Computed values

CrMn2Ga [P4/mmm] was studied in SevenNet-0 (machine-learned potential) (remark: doubtful: it relaxed to a cell whose proportions differ from the given one's by over 8%), where its VRH shear modulus G equals 62.00 GPa, its VRH-averaged elastic modulus E equals 170.4 GPa, its elastic modulus C11 equals 302.4 GPa, its elastic modulus C12 equals 212.4 GPa, its elastic modulus C13 equals 198.9 GPa and its elastic modulus C33 equals 239.6 GPa.
W3VSe8 [P-6m2] was studied in rev-vdW-DF2, where its a equals 3.311 Å and its lattice parameter c equals 26.04 Å.
The (110) surface of MgYAuAg [F-43m] (9.7 Å film) was studied in MS1 (remark: doubtful: it includes the strain energy of another functional's geometry), where its surface energy σ equals 1.0 J m⁻².
The (10-11) face of hexagonal SrAs2O6 [P6_3/mcm, hexagonal] (slab thickness = 5.9 Å) was studied in DFT (PBEsol), where its electron affinity (EA) equals 4.0 eV.
Within DFT (PBEsol), a Pb atom occupying an Al lattice site (Pb_Al) (site 3 of 7) in rhombohedral Al7P2AsSb4 [R3m, rhombohedral] (on 1 of 28 sublattice sites) (remark: doubtful: the moment doesn't fit the electron count, so bands are partly filled on this k-mesh) is found to have a total spin moment per cell of 0.549 Bohr magnetons and a highest spin moment of any atom of 0.056 Bohr magnetons.
monoclinic Cd6Te5Se [Cm, monoclinic] was studied in DFT-LDA, where its reciprocal of the direction-averaged inverse hole effective mass equals 0.125 m₀.
Fe3Co2Si3 [Cmmm] was studied in DFT (PBEsol), where its formation energy from the elements equals -0.5 eV atom⁻¹.
Within HISS+SOC, a (110) slab of TiRuRhZn (approximately 9 Å thick, with Ir on the outermost Rh sites) is found to have a density of states within about 0.2 eV of the Fermi energy of 0.416 states/eV per atom.